{"compound": "(010) GaAlNP surface", "space_group": "Cm", "system": "5.2 Å thick layer", "method": "DFT (PBEsol)", "surface energy [J/m²]": 1.04}
{"compound": "(001) monoclinic hafnium dioxide surface", "system": "13.1 Å thick layer", "method": "DFT (r2SCAN)", "surface energy [J/m²]": 1.72}
{"compound": "(112̄0) BaAgAs surface", "space_group": "P6₃/mmc", "system": "6.8 Å thick layer", "method": "WC", "surface energy [J/m²]": 0.97}
{"compound": "(101̄0) hcp palladium surface", "system": "18.8 Å thick layer", "method": "MEAM (force field)", "surface energy [J/m²]": 1.44, "expt.": "Pd (fcc, Fm-3m): mean surface energy = 2.1 J/m²"}